Simulation summary

We ran MACE-MPA-0 (machine-learned potential) on the (101) face of Zr-Ni compound Zr₂Ni (space group I4/mcm, #140) (10.0 Å film) and found that its surface energy γ is 1.73 J/m2. We ran PET-MAD-S 1.6 (machine-learned potential) on the (100) face of lithium silver fluoride (LiAgF₂) (space group Pmn2₁, #31) (7.8 Å film) and found that its surface energy γ is 0.44 J/m2. When the (112̄0) face of molybdenum phosphide (MoP) (space group P6̄m2, #187) (9.6 Å film) is calculated with rev-vdW-DF2 (remark: doubtful: it includes the strain energy of another functional's geometry), the surface energy γ is 2.74 J/m2. When the (0001) surface of dhcp Al (space group P63/mmc) (7.1 Å film) is calculated with SCAN, the surface energy γ is 0.90 J/m2. In the lab, Al (Fm-3m) shows a mean surface energy of 0.98 J/m². We ran PET-OMat-S (machine-learned potential) on the (001) face of Co-Ni compound CoNi₄ (space group C2/m, #12) (5.2 Å film) and found that its surface energy γ is 2.44 J/m2. We ran r2SCAN+D3(BJ) on the (101̄0) face of ordered Hg₀.₅Zn₀.₅Se (space group P6₃mc, #186) (10.8 Å film) (remark: doubtful: it includes the strain energy of another functional's geometry) and found that its surface energy γ is 0.39 J/m2. We ran DFT (PBE) on the (001) surface of reidite (ZrSiO4) (space group I41/a) (10.6 Å film) and found that its surface energy γ is 0.85 J/m2. When the (110) face of Cu-Co-Al compound CuCoAl₂ (space group P4/mmm, #123) (4.0 Å film) is calculated with RPBE (remark: doubtful: it includes the strain energy of another functional's geometry), the surface energy γ is 1.37 J/m2. When the (112̄0) face of hexagonal InN (7.1 Å film) is calculated with PET-MAD-S 1.6 (machine-learned potential), the surface energy γ is 1.46 J/m2. When the (100) face of lanthanum copper germanide (LaCu₂Ge₂) (space group I4/mmm, #139) (4.2 Å film) is calculated with DFT (PBE) (remark: doubtful: it includes the strain energy of another functional's geometry), the surface energy γ is 1.19 J/m2. We ran CHGNet 0.3.0 (machine-learned potential) on the (001) face of Au (space group Fm3̄m, #225) (6.2 Å film) and found that its surface energy γ is 0.43 J/m2. Experimentally, Au (fcc, Fm-3m) has a mean surface energy of 1.4 J/m². We ran MACE-MPA-0 (machine-learned potential) on the (112̄0) face of cobalt copper silicide (CoCuSi₄) (space group R3̄m, #166) (7.7 Å film) and found that its surface energy γ is 0.97 J/m2.